Calculated properties

| Crystal | Space group | Case | measured | Theory | Remark | Result |
|---|---|---|---|---|---|---|
| rock-salt sodium bromide(110) | Fm-3m, no. 225 | NaBr-terminated, with NaBr beneath | - | r2SCAN+rVV10 | - | Na surface-atom displacement along the outward normal, referenced to the slab center -0.17 angstrom; Br surface-atom displacement along the outward normal, referenced to the slab center 0.04 angstrom |
| GaN0.933Sb0.067 | F-43m, no. 216 | disordered solid solution | - | DFT (r2SCAN) | - | mean atomic volume 12.2 A^3/atom |
| Sc4GeS2 | Cmcm, no. 63 | dilute N_S defect | - | DFT (r2SCAN) | - | E_sol at the solubility limit 0.64 eV; volume difference relative to the pure host -14.5 Å³ per solute atom |
| cubic boron arsenide | F-43m, no. 216 | - | density 5.22 g/cm³ | DFT (r2SCAN) | - | hull distance 19 meV/atom; cohesive energy (E_coh) 4.63 eV/atom; volumetric mass density 5.20 g/cc |
| B4 zinc oxide | - | N_O-In_Zn pair | - | PBE0 | - | complex binding energy (positive if bound) for In_Zn^{•} + N_O^{×} → (In_Zn–N_O)^{•} 0.10 eV; complex binding energy (positive if bound) for In_Zn^{•} + N_O′ → (In_Zn–N_O)^{×} 0.91 eV |
| CrF5 (chromium pentafluoride) | Pbcm, no. 57 | (100)-oriented surface, F-terminated, with 2 F beneath | - | r2SCAN+U+rVV10 | - | site-projected magnetic moment of the outermost Cr atoms 0.83 μ_B |
| skutterudite iridium triarsenide | - | Te_As defect, under the most favorable growth conditions for the defect | - | r2SCAN with HSE06 band edges | further charges may be stable | energy of defect formation with the Fermi level at the gap centre 1.05 eV |
| Ti5CuSb3 | P63/mcm | (0001) surface, ending in Ti3Sb3 over Ti2Cu | - | DFT (r2SCAN) | - | work function φ 4.05 eV |